Calculated properties

## KDy(CO3)2 (space group C2/c, monoclinic), (11-1) surface plane, O (out of CO2) termination above CO (out of CO2) and K
r2SCAN results
surface relaxation Δz of the outer O atoms (relative to the slab center, outward positive): -0.50 Å

## SrSc2S4 (space group Pnma, orthorhombic), Cl at the S position, site 4c at 0.38 0.25 0.53, in the growth that favours it most
r2SCAN with HSE06 band edges results
ΔHf (EF = E_VBM + Eg/2): -0.29 eV

## Sr3Fe2O5 (space group Cmmm, orthorhombic), (110) surface plane, a half layer of Sr termination above O, Sr and O, from the bulk band edges
r2SCAN+U results
ionization potential: 2.89 eV

## Ag2Mo2O7 (space group P-1, triclinic), interstitial H
r2SCAN with HSE06 band edges results
remark: further charges may be stable
no-phonon line energy for hole trapping by the defect in charge state 0: 2.27 eV
lattice relaxation energy for hole capture by the 0 charge state: 0.66 eV
average vibrational quantum for hole capture by a center of charge 0: 76 meV
classical activation energy for non-radiative capture of a hole by the defect with charge 0: 0.98 eV
luminescence band maximum for radiative capture of a hole by the defect with charge 0: 1.61 eV
emission linewidth at 300 K for hole capture by the 0 charge state: 0.55 eV

## In6MoO12 (space group R-3), Mo on In's site
r2SCAN with HSE06 band edges results
no-phonon line energy for hole trapping by the defect in charge state +2: 2.80 eV
lattice relaxation energy for hole capture by the +2 charge state: 0.99 eV
average vibrational quantum for hole capture by a center of charge +2: 57 meV
lower-bound estimate of the Huang–Rhys parameter S for hole trapping in charge state +2: 17.5
classical activation energy for non-radiative capture of a hole by the defect with charge +2: 0.82 eV
luminescence band maximum for radiative capture of a hole by the defect with charge +2: 1.81 eV

## monoclinic In2Ge2O7, neutral In vacancy, In-rich
r2SCAN results
formation energy before geometry optimization: 11.42 eV
net moment change: 1 μ_B

## ThCr2Si2-type LaPd2As2, (101) surface plane, La termination above Pd
r2SCAN results
vacuum work function: 3.03 eV

## Sr2P2S6 (space group P2_1/c, monoclinic), S vacancy, site 4e at 0.36 0.5 0.26
r2SCAN with HSE06 band edges results
remark: further charges may be stable
N_unpaired (q = +2): 0.00
N_unpaired (q = +1): 1
N_unpaired (q = 0): 0.00